Computed values

Q: What does DFT (LDA) give for BaRh2Cd [R-3m]?
A: The mean density of states in a window of roughly ±0.4 eV centred on EF is 0.884 states/eV per atom.

Q: What does HSEsol give for Eu2Ge6PdPt [Amm2, #38]?
A: The mean density of states in a window of roughly ±0.4 eV centred on EF is 0.283 states/eV per atom, the near-EF spin polarization is 2.74 % and the maximum local spin moment is 6.944 Bohr magnetons.

Task: estimate the DFT-PBEsol result for La3Y3Mg2InAl3 [Imm2].
Answer: mean density of states in a window of roughly ±0.4 eV centred on EF 0.670 states/eV per atom, Hill shear modulus 33.54 GPa, Young's modulus E in the Hill approximation 83.29 GPa, largest normal-mode wavenumber at the simulation cell's Brillouin-zone center 229.8 cm^-1, E_mix (ref. LaYInAl and LaYMgAl, both F-43m) -2.794 meV atom⁻¹ and Hill-averaged Poisson ratio 0.242

Q: What does vdW-DF3-opt2 give for Ta2WSnS8 [P3m1]?
A: The mean density of states in a window of roughly ±0.4 eV centred on EF is 0.389 states/eV per atom.